Ni (space group #225), Sᵢ diffusion, ferromagnetic, highest transition state on the 3D diffusion path, S with 6 Ni neighbors by RPBE => lower vibrational energy ħω of S perpendicular to the migration path (host atoms fixed) 32 meV, higher vibrational energy ħω of S perpendicular to the migration path (host atoms fixed) 75 meV
ScAl (space group #221), V_Sc–S complex, S coordinated by 7 Sc and 3 Al, one Al displaced from its lattice site onto the Sc sublattice by r²SCAN => lowest of the three local vibrational mode energies of S (host atoms fixed) 24 meV, intermediate ħω of the three localized S modes in a rigid host lattice 24 meV, highest vibrational mode energy ħω of S (host atoms fixed) 33 meV
TiAlN₂ (space group #141), V_Al–S complex, S-N coordination number 2, one Ti leaves its site to form the antisite Ti_Al by r²SCAN => lowest of the three local vibrational mode energies of S (host atoms fixed) 46 meV, intermediate ħω of the three localized S modes in a rigid host lattice 50 meV, highest vibrational mode energy ħω of S (host atoms fixed) 56 meV
Ni₃Si (space group #221), Sᵢ defect, ground-state configuration, S adjacent to 6 Ni and 2 Si by r²SCAN => lowest of the three local vibrational mode energies of S (host atoms fixed) 30 meV, intermediate ħω of the three localized S modes in a rigid host lattice 42 meV, highest vibrational mode energy ħω of S (host atoms fixed) 61 meV
Ni3Al (space group Pm-3m), S migration by the interstitial mechanism, at the highest saddle for diffusion in three dimensions, S next to 5 Ni and 2 Al, host Ni displaced off the lattice sites by r²SCAN (remark: run without spin, though r2SCAN would give the crystal moments) => lower vibrational energy ħω of S perpendicular to the migration path (host atoms fixed) 38 meV, higher vibrational energy ħω of S perpendicular to the migration path (host atoms fixed) 75 meV